Q: What does r2SCAN (VASP) give for Zr on Si's site at the coherent twin boundary on (111) in Si [Fd-3m] (charge 0)?
A: The Bader charge on Zr at the site closest to the fault plane is 1.4 e, the d_min(Zr–Si) at the site closest to the fault plane is 2.591 Å, the off-center displacement of Zr at the site closest to the fault plane is 0.04 Å, the Bader charge of Zr far from the fault is 1.4 e, the shortest Zr–Si bond length far from the fault is 2.546 Å and the off-center displacement of Zr far from the fault is 0.89 Å.

Q: What does transition-state theory on r2SCAN+rVV10 give for the reaction [C2H3O2]* + RuCpEt(CO)2 → [C2H3O2]Ru(C5H5)Et(CO)* + CO (RuCpEt(CO)2 = dicarbonyl(cyclopentadienyl)(ethyl)ruthenium) at a full inhibitor layer of acetic acid (bound by AcOH + OH* → C2H3O2* + H2O; 0.7 per nm²) on methylated amorphous SiO2 (a model of SiOCH), with 2.8 Si-CH3 and 1.4 OH per nm² (1.45 nm² cell, gas at 10 Pa) (remark: not checked against measurements; an unconfirmed saddle; one patch of a glass that a learned potential made; the slab may have a lower form; with estimated vibrations)?
A: The log10 of the forward prefactor in s⁻¹ at 250 °C, with the adsorbed state as the initial state is 12.4 and the log10 of the rate constant from the adsorbed state in s⁻¹ at 250 °C is -11.7.

Task: estimate the CCSD(T)//ωB97X-D3(BJ) result for the H⁺ + PO₂⁻ ion-pair channel of gas-phase PO₂H under electron impact (remark: not checked against measurements).
Answer: 0 K thermochemical threshold energy 13.65 eV

Task: estimate the DFT-r2SCAN result for Ti-doped tetragonal ZrO₂ (P42/nmc) with 6.25% of the cation sites substituted (in-plane lattice fixed to the polar phase's (001) plane at -3% biaxial strain, most stable orientation of this phase, one Zr₃₀Ti₂O₆₄ special quasirandom structure) (remark: the same calculation in r2SCAN+rVV10 missed its lab check).
Answer: total energy difference with respect to the Pca2_1 ferroelectric film -9.8 meV per formula unit

Task: estimate the HSE06 ΔSCF result for a Ga atom (bonded to 3 O at 1.80 to 1.83 Å and 1 N at 1.98 Å; 1.2 Å into the amorphous SiO2 from the interface at the N face (000-1) of Al0.25Ga0.75N) in a stack of Al₀.₂₅Ga₀.₇₅N capped with SiO₂ on its polar surfaces (remark: atoms' shifts narrowly missed their lab check; one small model of the interface; includes this model's interface dipole).
Answer: Ga 2p core-level shift with respect to the mean binding energy in the Al₀.₂₅Ga₀.₇₅N interior 0.27 eV

Task: estimate the r2SCAN+rVV10 with PBEsol's Born charges and ε∞ result for perovskite-structured SrHfO₃ (coherent (111) film at -2% biaxial strain, one P21/c domain, pseudocubic axes a, b, c from shortest to longest, 0 K, strain held constant) (remark: not checked against measurements).
Answer: mean static relative permittivity 24.3, static dielectric constant ε_s normal to the film plane 27.6, static k-value in the a direction 24.4, b-axis static dielectric constant 24.2 and static relative permittivity along the c axis 24.2

Task: estimate the ωB97M-V/SMD//B3LYP-D4 with no outer waters result for the [Cu(C₂H₈N₂)(H₂O)₃]²⁺ complex in water (square pyramidal, doublet, ligand bound by 2 amine N; ligand, in any protonation state: ethylenediamine).
Answer: HOMO level -10.313 eV, E_LUMO (possibly a diffuse state) -0.760 eV, continuum solvation free energy ΔG_solv -863.6 kJ mol⁻¹ and magnitude of the dipole moment with the center of mass as origin 2.38 D

Task: estimate the LAK on r2SCAN geometries result for the 30 In atoms in In-Ga-Zn oxide (amorphous, 5:1:6 metal atomic ratio) (defect-free, melt-quenched sample 3) (remark: such values missed their lab check, which had only other elements; a learned potential made the glass).
Answer: mean absolute C_Q(¹¹⁵In) (all sites) 218 MHz, mean abs(C_Q) of ¹¹⁵In (3 sites, In–O CN = 4) 373 MHz, mean abs(C_Q) of ¹¹⁵In (13 sites, In–O CN = 5) 209 MHz and mean abs(C_Q) of ¹¹⁵In (14 sites, In–O CN = 6) 193 MHz

Task: estimate the DFT-r2SCAN result for Y₂CoGa₈ [P4/mmm] (structure optimized with r2SCAN).
Answer: average Fermi velocity 7.61 ×10⁵ m/s

Q: What does DFT-r2SCAN give for monoclinic (P21/c) Hf0.5Zr0.5O2 with Ti on 18.8% of the cation sites (stress-free, one quasi-random Hf13Zr13Ti6O64 cell)?
A: The direction-averaged clamped-strain static permittivity is 21.9, the minimum principal value of the static relative permittivity tensor at fixed strain is 16.9, the intermediate principal clamped static permittivity ε^S is 22.4 and the greatest principal value of the static relative permittivity tensor at zero strain change is 26.6.

Q: What does r2SCAN+rVV10 give for TiO₂ in the rutile structure with Sc on 2 of the Ti sites and 1 O site left vacant in 8 formula units (lowest-energy config. found, (110) film strained to match SnO₂, s.g. Cm) (remark: not checked against measurements; for one orientation of the dopants)?
A: The average bond length at the Ti sites is 1.935 Å, the minimum first-shell bond length R_min of Ti is 1.790 Å, the effective CN of Ti atoms is 5, the maximum Ti displacement from the ideal position is 0.42 Å, the average bond length at the Sc sites is 2.128 Å and the minimum first-shell bond length R_min of Sc is 2.058 Å.

Task: estimate the rev-vdW-DF2 result for an ordered monolayer of the alcohol C18H38O (R-OH → RO* + H*, R = octadecyl, H* on a surface anion) on pristine m-WO₃(001) (remark: not checked against measurements; a small difference, which magnifies errors; at one density or more, protons moved, so the layer isn't quite the equation's product).
Answer: grafting energy per additional molecule between grafting densities of 1.84 and 3.69 nm⁻² (negative = favourable) -2.8 eV

Q: What does ωB97X-D3(BJ) give for gaseous BCl3(NCMe)⁻ (doublet, anion of: (acetonitrile)trichloroboron)?
A: The center–ligand internuclear distance R(B–Cl) is 1.875 Å, the d(B–N) is 1.504 Å, the Cl-B-Cl bond angle is 109 °, the smallest ∠(Cl–B–N) is 108 ° and the largest Cl–B–N bond angle is 113 °.

Task: estimate the r2SCAN+rVV10//rev-vdW-DF2 result for the reaction CHOH* → HCO* + H* on Ru(10-11) (remark: the same calculation in rev-vdW-DF2 missed its lab check).
Answer: E_a from the adsorbed reactant 0.68 eV

Task: estimate the HSE06 on r2SCAN geometries result for an O atom (bonded to 1 In, 1 Ga and 2 Zn; 2.56 Å from the defect) at an O vacancy (charge +2; the missing O was bonded to 2 Ga and 2 Zn; nearest metals Zn at 1.8 Å, Zn at 2.5 Å, Ga at 2.5 Å, Ga at 2.6 Å and Zn at 3.5 Å) in a-InGaZnO₄ (low density, 5.24 g/cc) (remark: such values missed their lab check; a learned potential made the glass; includes a lasting rearrangement of the glass).
Answer: NQCC C_Q for ¹⁷O 3.41 MHz

Q: What does rev-vdW-DF2 give for a single O_Rh defect on a site 2.2 Å under the stepped (211) surface of Rh (O does not stay on-site when relaxed) (remark: metastable, as the impurity lies over 1 eV lower away from the site)?
A: The vertical position of O above the clean surface's outermost atoms is -3.16 Å, the displacement Δr of O from its nominal lattice site is 0.98 Å, the minimum O–Rh interatomic distance is 1.98 Å, the Bader charge on O is -0.75 e and the maximum displacement of the host atoms is 0.14 Å.

Task: estimate the RPBE-D3//r2SCAN+rVV10 result for Co(CO)₃(NO) adsorbed on a bare anatase TiO₂(101) slab (molecularly adsorbed at 0.86 per nm²) (remark: not checked against measurements).
Answer: E_ads (negative for stable adsorption) -0.45 eV

Q: What does CCSD(T)//ωB97X-D3(BJ) give for the NH₂⁺ + SnCl₂(NH₂) + 2e⁻ fragmentation channel of gas-phase SnCl₂(NH₂)₂ under electron impact (remark: not checked against measurements)?
A: The 0 K thermochemical threshold energy is 14.25 eV.

Q: What does RPBE//rev-vdW-DF2 give for bond cleavage in CH₂OH* yielding CH₂* and OH* on a hexagonal MoSi₂(101̄1) surface terminated by Si atoms (remark: not checked against measurements; the surface itself rearranges)?
A: The surface reaction energy ΔE, each adsorbate in its own cell is -1.59 eV.

Q: What does ωB97M-V with measured sublimation enthalpies give for the reaction Mo(CH2CHCH2)Cp(CO)2(g) + 3 CH3CH(CH3)OH(g) → Mo(s) + 3 CH3C(CH3)O(g) + 8/3 CH3CHCH2(g) + 2 CO(g) (remark: this method missed its lab check)?
A: The reaction enthalpy at 298 K is 0.98 eV.

Q: What does r2SCAN+rVV10//rev-vdW-DF2 give for SiClCH3 adsorbed on Si-terminated HfSi(210) (axes b < c < a) (remark: the same calculation in rev-vdW-DF2 missed its lab check; some starts fell apart, so it may be short-lived)?
A: The formation energy with CH₄(g), SiH₄(g), HCl(g) and H₂(g) as reference species is -1.63 eV.

Q: What does transition-state theory on rev-vdW-DF2//r2SCAN+rVV10 give for the reaction [CH3O3S]* + HfCp(NMe2)3 → NMe2* + [CH3O3S]Hf(C5H5)(NMe2)2* (HfCp(NMe2)3 = (cyclopentadienyl)tris(dimethylamido)hafnium) at a full inhibitor layer of methanesulfonic acid (bound by MeSO3H + OH* → CH3SO3* + H2O; 4.2 per nm²) on amorphous HfO₂ with 6.7 OH/nm² (1.19 nm² supercell, gas pressure 10 Pa) (remark: not checked against measurements; from a constrained structure, not a true saddle; in the adsorbed product the ligand only bridges to the surface; one patch of a glass that a learned potential made; other bonds change too; with estimated vibrations)?
A: The log10 k_r (reverse reaction, k_r in s⁻¹) at 250 °C is -0.5.

Q: What does r2SCAN+rVV10 give for Mg-Si co-doped wurtzite AlN with 16.7% Mg and 16.7% Si on the cation sites (zero stress, single Al₃₂Mg₈Si₈N₄₈ SQS, lowest-energy unconstrained switching path found, 48 f.u. reversed)?
A: The volume per cation site (TS) is 21.32 Å^3, the lattice parameter ratio c/a of the transition-state structure is 1.609 and the calculated E_g (at the transition state) is 3.56 eV.

Task: estimate the binary-encounter-Bethe (BEB) theory on Hartree-Fock orbitals with an ωB97M-V threshold result for gaseous SiHFBrI (name: bromofluoroiodosilane) (remark: not checked against measurements).
Answer: total ionisation cross section σ_ion for 100 eV electrons 11.6 Å², total ionisation cross section σ_ion for 200 eV electrons 8.87 Å², total ionisation cross section σ_ion for 500 eV electrons 5.08 Å² and total ionisation cross section σ_ion for 1000 eV electrons 3.05 Å²

Task: estimate the ωB97M-V//ωB97X-D3(BJ) result for gaseous FeS (name: iron monosulfide).
Answer: proportion of Fe 3d character in the vertically ionised molecular orbital 100 % and RMS radius of the vertically ionized orbital 0.8 Å

Q: What does LAK on r2SCAN geometries give for cubic SiC (3C, F-43m) doped with 7.6×10²⁰ cm⁻³ Sn (1.56% of the C sites) (neutral dopants in a periodic supercell, undoped r2SCAN lattice parameters, without SOC) (remark: not checked against measurements)?
A: The calculated mean energy of the Sn p level in the gap (above the valence band edge) is 0.96 eV, the calculated bottom of the Sn p level in the gap (above the valence band edge) is 0.57 eV, the calculated top of the Sn p level in the gap (above the valence band edge) is 1.23 eV, the electron filling of the tin p level in the bandgap is 100 % and the share on Sn of the Sn p level in the gap is 34 %.

Q: What does r2SCAN + dilute-defect thermodynamics give for interstitial V in VSi2 [P6222] (remark: not checked against measurements; a host atom left its site as it relaxed; may not be converged with the cell's size)?
A: The E_f,eff (low T, stoichiometric composition) is 5.87 eV.

Task: estimate the DFT-r2SCAN result for Ru_W substitutional defect in amorphous W₆₄B₂₀N₁₆ (site-averaged) (remark: not checked against measurements; a learned potential made the glass; sites were chosen for an easy hop of the host's atom).
Answer: solute–vacancy binding energy for an adjacent W vacancy (positive = attraction) -0.11 eV, jump barrier into an adjacent tungsten vacancy 0.80 eV and vacancy-hop activation energy relative to W self-diffusion (migration barrier difference minus binding energy) 0.02 eV

Q: What does r2SCAN+rVV10 give for a (100) superlattice of rutile TiO2 and GeO2 (5 and 1 cation planes in turn, stress-free, space group P2/m) (remark: not checked against measurements)?
A: The effective CN of Ge atoms is 6, the maximum Ge displacement from the ideal position is 0.00 Å and the maximum O displacement from the ideal position is 0.08 Å.

Q: What does rev-vdW-DF2 give for cyclo[CH(SiCl₃)CHCHCHCH](ads) → C5H5(ads) + SiCl₃(ads) over Co/Si-terminated CoSi (100)?
A: The Si–C distance in the transition state, breaking bond is 2.62 Å, the ν‡ (magnitude of the imaginary frequency, fixed slab) is 152 cm-1, the net QTAIM charge on the adsorbate in the transition state is -1.14 e and the zero-point energy correction to the forward activation energy is -0.05 eV.

Task: estimate the HSE06 on r2SCAN geometries result for an O atom (bonded to 1 Ga and 2 Zn; 3.73 Å from the defect) at interstitial H (charge -1; as a hydroxyl; nearest metals Zn at 2.5 Å, Zn at 2.5 Å, Zn at 2.6 Å, Zn at 2.8 Å and Zn at 3.0 Å) in In-Ga-Zn oxide (amorphous, 1:3:6 metal atomic ratio) (remark: such values missed their lab check; a learned potential made the glass; it may ionize in a larger cell; metals trap two of the electrons, and in HSE06 such forms are almost never as stable as charge +1).
Answer: NQCC C_Q for ¹⁷O 5.46 MHz

Task: estimate the TASK result for a Ga dangling bond back-bonded to three As atoms near the Al₂O₃/In₀.₅Ga₀.₅As(110) interface (1.1 Å into In₀.₅Ga₀.₅As from interface 1 (top (110) face of In₀.₅Ga₀.₅As, in contact with Al₂O₃)) (remark: one site in one model; one charge is only metastable; the same calculation in HSE06 failed its lab check on Si and SiC).
Answer: Fermi level position above the In₀.₅Ga₀.₅As VBM where the stable charge state changes between +1 and 0 0.91 eV, Fermi level position above the In₀.₅Ga₀.₅As VBM where the stable charge state changes between +1 and -1 0.87 eV and Fermi level position above the In₀.₅Ga₀.₅As VBM where the stable charge state changes between 0 and -1 0.84 eV